formula & space group & case & theory & remark & result \\
\hline
amorphous indium gallium zinc oxide with an atomic ratio of In:Ga:Zn = 4:2:3 & - & O atom (bonded to 1 In and 2 Zn; 3.02 Å from the defect) at an O vacancy holding one H (charge +1; as H on metal; the missing O was bonded to 1 In, 1 Ga and 2 Zn; nearest metals Zn at 1.8 Å, Zn at 2.1 Å, In at 2.5 Å, Ga at 2.9 Å and Zn at 3.4 Å) & HSE06 on r2SCAN geometries & such values missed their lab check; a learned potential made the glass; the sign means little, as η is near 1 & ¹⁷O NMR quadrupolar coupling parameter C_Q 4.59 MHz \\
amorphous In-Ga oxide (In:Ga = 1:1) & - & In atom (with a share of the trapped electrons; neighbours O at 2.16, 2.20, 2.24, 2.25 and 2.30 Å; nearest metal Ga at 2.95 Å; 3.12 Å from the defect) at an O vacancy holding one H (charge -1; as H on metal; the missing O was bonded to 1 In and 2 Ga; nearest metals Ga at 1.9 Å, Ga at 2.0 Å, In at 2.2 Å, In at 3.1 Å and Ga at 3.2 Å) & HSE06 ΔSCF on r2SCAN geometries & not checked against measurements; a learned potential made the glass; it may ionize in a larger cell; metals trap two of the electrons, and in HSE06 such forms are almost never as stable as charge +1; without the cell's charged background, about 0.2 eV higher per unit of positive charge & In 3d BE shift vs. mean In BE of the defect-free film -0.43 eV \\
wurtzite gallium nitride & P6$_{3}$mc & pair made of iron replacing gallium and a missing nitrogen atom (FeGa–VN), charge 0, spin 2, about Cs symmetry, nucleus: Fe with 3 N at 1.99 to 2.03 Å, part of the defect and with the most spin & DFT-HSE06 & - & N↑ − N↓ in the atom's Voronoi cell 3.680 electrons; N$_{s}$↑ − N$_{s}$↓ in the atom's PAW sphere 0.028 electrons; p-projected spin magnetization within the atom's PAW sphere 0.059 electrons; integrated d spin density inside the atomic PAW sphere 3.479 electrons \\
silicon (Si) & Fd$\bar{3}$m & ordered substitutional alloy with Sb occupying 1/16 of the Si sites, Si$_{15}$Sb (F$\bar{4}$3m), uncharged cell, pure shear stress on (111) along [11$\bar{2}$], other stresses zero & HSE06 on r2SCAN geometries & on a coarse k-mesh that may miss the band edges & band gap at the r2SCAN peak stress (highest occupied to lowest unoccupied level, zero if the solute adds carriers) 0.00 eV \\
hydroxylated hexagonal La$_{2}$O$_{3}$(0001) with a surface OH concentration of 10.0 × 10¹⁴ cm⁻² & - & C atom (in CH3O3S; bonded to 3 H and S) of the adsorbed product of the step OH* + MeSO3H → O3SMe* + H2O, surface concentration Γ = 0.83 nm⁻² & r2SCAN on r2SCAN+rVV10 geometries & one of several forms of this termination; the surface is metastable, as it has a lower form; the product may have lower forms & atoms-in-molecules (AIM) charge on C in the ground state -0.21 e \\
the aqueous cleavage of the Si-Si bond of Si(GeH3)2(OH)-SiH3 (a cluster model of SiGe) by HF2⁻ & - & 3 further explicit waters, etchant at 1 mol/L, associative path & PBE0-D3(BJ)/SMD//B3LYP-D4 & this method missed its lab check; the change with temperature is unreliable & log10 of the per-bond transition state theory rate in s⁻¹ at 80 °C in 1 M etchant -0.7 \\
C-type Dy2O3 & - & Sn on Dy's site, on the 8a site with 6 O neighbours at a mean 2.28 Å & DFT-HSE06 & - & d$_{NN}$(Sn–O) at q = +1 2.10 angstrom; off-center displacement of Sn (charge state +1) 0.00 angstrom; d$_{NN}$(Sn–O) at q = -1 2.41 angstrom; off-center displacement of Sn (charge state -1) 0.03 angstrom \\
amorphous SiO$_{2}$ surface with an OH density of 4.1 nm⁻² & - & reaction Ru(dmbd)(CO)3 → Ru(dmbd)(CO)2* + CO (Ru(dmbd)(CO)3 = tricarbonyl(2,3-dimethylbutadiene)ruthenium) at a full inhibitor layer of butylphosphonic acid (bound by BuPO3H2 + OH* → PC4H10O3* + H2O; 3.4 per nm²), supercell area 1.45 nm², p$_{gas}$ = 10 Pa & transition-state theory on optB88-vdW//r2SCAN+rVV10 & not checked against measurements; from a constrained structure, not a true saddle; one patch of a glass that a learned potential made; the slab has a lower form; with estimated vibrations & log10 of the rate constant from the adsorbed state in s⁻¹ at 250 °C -35.9 \\
aqueous cleavage of the Hf-O bond of Hf(OH)3-OZr(OH)3 (a cluster model of doped or mixed HfO2) by HF with H3O⁺ & - & 3 extra explicit H2O, [preassociated etchant] = 1 M, via initial coordination of the entering group to the metal & r2SCAN-D4/SMD//B3LYP-D4 & this method missed its lab check; the change with temperature is unreliable; another path, with a much lower barrier, may be taken instead; the metal has fewer neighbors than in many solids, so may react far more easily than its film; the metal may hold too few waters; ωB97M-V's barriers on metals are below measured ones; forms with a further bridge, which can be much lower, were left out & log10 of the per-bond transition state theory rate in s⁻¹ at 80 °C with 1 M preformed etchant complex 3.3 \\
amorphous indium gallium zinc oxide with an atomic ratio of In:Ga:Zn = 3:1:2 & - & O atom (bonded to 2 In, 1 Ga and 1 Zn; 3.17 Å from the defect) at an O vacancy (charge 0; the missing O was bonded to 2 In and 1 Ga; nearest metals In at 1.7 Å, In at 1.9 Å, Ga at 2.3 Å, In at 3.3 Å and In at 3.7 Å) & DFT-r2SCAN & such values missed their lab check; a learned potential made the glass; it may ionize in a larger cell; the sign means little, as η is near 1 & ¹⁷O NMR quadrupolar coupling parameter C_Q -4.66 MHz; η$_{Q}$ 0.97 \\
subsurface P interstitial in Ir(111) & - & areal phosphorus concentration 1.7 nm⁻², lowest-energy configuration with the atom 2.15–4.3 Å below the surface & rev-vdW-DF2 & this method missed its lab check on pure metals; a host atom moved far off its site & absorption energy of P relative to PH$_{3}$(g) − 3/2 H$_{2}$(g) (negative = exothermic) 2.54 eV; energy referenced to phosphorus adsorbed on the surface 4.93 eV \\
Pt(111) with 8.4 F per nm² on its terrace & - & etch step *PtF3 + *F → PtF4(g) (the Pt is an adatom, and takes F from the terrace), 1.07 nm² cell & rev-vdW-DF2//r2SCAN+rVV10 & not checked against measurements; a higher saddle may lie on the way; the open-shell product is less sure & highest overall barrier between any state and a later state, with the desorption step counted 1.95 eV \\
reduced-density amorphous InGaZnO$_{4}$ (ρ = 5.53 g cm⁻³) & - & In atom (bonded to 5 O at 2.10 to 2.18 Å), pristine, quenched model 2 & DFT-r2SCAN & such values missed their lab check, which had only other elements; a learned potential made the glass & ¹¹⁵In quadrupolar coupling constant C_Q 160 MHz; η$_{Q}$ 0.43 \\
amorphous In-Zn-O with In:Zn = 1:3 & - & O atom (bonded to 1 In and 3 Zn at 1.94 to 2.11 Å), pristine, quenched model 1 & r2SCAN with semicore states & such values missed their lab check; a learned potential made the glass & ¹⁷O NMR quadrupolar coupling parameter C_Q 4.30 MHz \\
Si(110)–SiO$_{2}$ interface & - & O atom (bonded to 2 Si at 1.61 to 1.65 Å with an angle of 135°; 3.3 Å from the defect's centre; 0.5 Å into the amorphous SiO2 from the interface) at a Si dangling bond (backed by three Si, a centre of the Pb family) (charge 0; spin moment 1 μB; 1.0 Å into the Si from the interface) in a stack & r2SCAN ΔSCF on HSE06 geometries & atoms' shifts narrowly missed their lab check; one small model of the interface; the mean of any spin-split line & O 1s binding energy shift relative to the average inside the defect-free amorphous SiO$_{2}$ -1.02 eV \\
monoclinic hafnium oxide & P2$_{1}$/c & bromine replacing oxygen (BrO), at the 4e position with 3 Hf and 1 O nearest neighbours, average bond length 2.19 Å, with elemental reservoirs & DFT-HSE06 & not checked against measurements & energy of defect formation with the Fermi level at the gap centre 5.73 eV; most stable charge state with the Fermi level at midgap 1 e; formation energy (charge +1, Fermi level at VBM) 2.89 eV; formation energy (charge 0, Fermi level at VBM) 8.10 eV \\
amorphous indium gallium zinc oxide with an atomic ratio of In:Ga:Zn = 2:1:1 & - & In atom (bonded to 6 O; 2.57 Å from the defect) at interstitial H (charge -1; as a hydroxyl; nearest metals Zn at 2.3 Å, In at 2.6 Å, In at 2.7 Å, In at 3.0 Å and In at 3.0 Å) & LAK on r2SCAN geometries & such values missed their lab check, which had only other elements; a learned potential made the glass; it may ionize in a larger cell; metals trap two of the electrons, and in HSE06 such forms are almost never as stable as charge +1 & ¹¹⁵In quadrupolar coupling constant C_Q 316 MHz \\
SiH$_{2}$OC(CH$_{3}$)(CHC(CH$_{3}$)(O))* → acac* + SiH$_{2}$* on Ru(10$\bar{1}$5) & - & acac: acetylacetonate & harmonic transition-state theory on optB88-vdW//rev-vdW-DF2 & the same calculation in rev-vdW-DF2 missed its lab check on barriers; only an estimate, as no saddle converged & base-10 logarithm of the forward reaction rate constant in s⁻¹ at 200 °C 10.2; base-10 logarithm of the forward reaction rate constant in s⁻¹ at 300 °C 10.7; base-10 logarithm of the forward reaction rate constant in s⁻¹ at 400 °C 11.1; log10(k$_{rev}$/s⁻¹) at 300 °C, per site at unit coverages 8.6 \\
clean (110) surface of molybdenum & - & dicarbonyl(methylcyclopentadienyl)(nitrosyl)molybdenum adsorbed on a full inhibitor layer of bis(dimethylamino)dimethylsilane (bound by SiMe2(NMe2)2 → SiC6H17N2* + ½ H2; 2.0 per nm²), less one molecule per cell,, surface cell area 1.54 nm² & r2SCAN+rVV10 & not checked against measurements; the adsorbed molecule has taken so much charge that it has all but reacted & energy change on adsorption of the intact molecule (negative if bound) -6.69 eV \\
gaseous ZnCl(iPr-amd) & - & name: chloro(N,N'-diisopropylacetamidinato)zinc & B2GP-PLYP-D3(BJ)//ωB97X-D3(BJ) & not checked against measurements & ionisation energy (vertical) 7.88 eV; adiabatic ionization potential 7.66 eV; electron affinity (adiabatic) 0.11 eV; vertical detachment energy of the anion 1.37 eV \\
gaseous BiCl3 & - & name: bismuth trichloride & binary-encounter-Bethe (BEB) theory on Hartree-Fock orbitals with an ωB97M-V threshold & not checked against measurements & σ$_{ion}$ (total, electron impact, 100 eV) 12.6 Å²; σ$_{ion}$ (total, electron impact, 200 eV) 9.58 Å²; σ$_{ion}$ (total, electron impact, 500 eV) 5.42 Å²; σ$_{ion}$ (total, electron impact, 1000 eV) 3.23 Å² \\
In$_{2}$O$_{3}$ (bulk) & Ia-3 & etch reaction 1/2 In2O3(s) + 3 Hacac(g) → In(acac)3(g) + 1.5 H2O(g) & HSE06-D3(BJ)//r2SCAN+rVV10 & only r2SCAN+rVV10 has a lab check's verdict & ΔE$_{rxn}$ per atom removed (overall reaction) 0.20 eV \\
bare α-Al$_{2}$O$_{3}$ (0001) substrate & - & C atom (in C6H16NSi; bonded to 3 H and C; one of 4 alike) of reacted SiH3(NiPr2) (split into C6H16NSi (on Al and O) and H (on Al)), surface concentration Γ = 0.73 nm⁻² & r2SCAN ΔSCF on r2SCAN+rVV10 geometries & its lab check passed, but had no case like this; other products may be lower & C 1s core-electron binding energy (CEBE) from the adsorbate-free substrate's vacuum level on a scale anchored to one measured line 289.97 eV \\
first transition state in the aqueous cleavage of the Zn-O bond of Zn(OH)(H2O)2-OIn(OH)2(H2O) (a cluster model of an oxide of In, Ga, Zn or Sn, such as IGZO or ITO) by HF with H3O⁺ & - & 3 further explicit waters, etchant at 1 mol/L, its parts already together, a path on which the metal first binds the new group; at this point: Zn-F forms & ωB97M-V/SMD//B3LYP-D4 & - & Wiberg bond index (WBI) for the Zn-O bond to the departing group 0.18; IAO atomic charge at the Zn centre 1.58 e; leaving-oxygen IAO charge -1.01 e; Wiberg bond order (WBO) of the forming zinc–fluorine bond 0.03 \\
the sublimation Al2(dmap)2(Me)4(s) → Al2(dmap)2(Me)4(g) & - & molecular crystal, space group P21/c, 4 formula units per primitive cell, hypothetical packing copied from the In analogue, an ordered model of a disordered crystal & r2SCAN+rVV10//rev-vdW-DF2 & the same calculation in rev-vdW-DF2 missed its lab check on differences between like compounds & magnitude of the static lattice energy (vibrations neglected) 128.1 kJ mol⁻¹; estimated sublimation enthalpy ΔH$_{sub}$ at 298 K (static ΔE$_{sub}$ − 2RT) 123.1 kJ mol⁻¹ \\
borophosphosilicate glass (BPSG) with 3 B and 2 P atoms per 14 Si atoms (Si$_{28}$B$_{6}$P$_{4}$O$_{75}$ cell) & - & one HF molecule, lowest-energy solute site in one amorphous cell, centred 2.1 Å from the nearest atom of the solute-free host, minimum solute–host separation r(H–O) = 1.39 Å & r2SCAN+rVV10 & not checked against measurements; the glass is a bond-switching model; for the intact gas, which may also react with the glass & incorporation energy relative to the isolated gas species (negative if bound) -0.71 eV; ΔZPE of dissolution 0.07 eV \\
B4 zinc oxide & - & cobalt interstitial (Co$_{\mathrm{i}}$), in the most stable geometry along its diffusion pathway & DFT-r2SCAN & a rival form or path lies close; the supercell may bias an open shell's anisotropy; a doubtful electronic state; not checked against measurements & lowest eigenvalue of the elastic dipole tensor in charge state +2, with the Fermi level at the VBM (positive for lattice expansion) 9.7 eV; elastic dipole tensor, middle principal component, q = +2, E$_{F}$ at VBM, positive if the defect expands the lattice 14.6 eV; most positive principal value of the elastic dipole tensor for charge state +2, Fermi level pinned at the VBM (positive for an expansive defect) 14.6 eV \\
gas-phase dissociation FeCp(SiH3)(CO)2⁺ → FeCp(CO)2 + SiH3⁺ & - & - & ωB97M-V//ωB97X-D3(BJ) & not checked against measurements; the double hybrid and the other functionals disagree & ΔE of dissociation at 0 K 3.06 eV \\
Ti-terminated FeB-type TiSi(100) with a flat, clean surface & - & cut with its top layer 0.86 Å above the next (Si) layer, primitive surface cell & DFT-r2SCAN & - & first-to-second-layer spacing relaxation, Δd$_{12}$ (contraction negative) -61.9 % \\
the product complex of the gas-phase ligand exchange MoCl5 + SiH(CH3)3 → MoHCl4 + SiCl(CH3)3 & - & doublet & ωB97M-V//ωB97X-D3(BJ) & not checked against measurements & ΔH(298 K) relative to separated reactants -96.5 kJ mol⁻¹ \\
Al in place of one Ti atom 2.8 Å below the Si/Ti-terminated C54-TiSi2(131) surface & - & axes a < b < c & r2SCAN+rVV10 on rescaled rev-vdW-DF2 geometries & the same calculation in rev-vdW-DF2 missed its lab check on pure metals & reaction energy ΔE for host + Al(s) → Al-substituted host + Ti(s) 3.07 eV; seg. energy (ref. like site at depth 4.6 Å, negative favors this site) 0.23 eV \\
wurtzite Al0.75Sc0.25N with Zn on 8.33% of the cation sites and Hf on 8.33% of the cation sites & - & stress-free, one quasi-random Al28Sc12Hf4Zn4N48 cell & DFT-HSE06 & the same calculation in r2SCAN+rVV10 missed its lab check & piezoelectric coupling coefficient k$_{t}$^2 21.3 % \\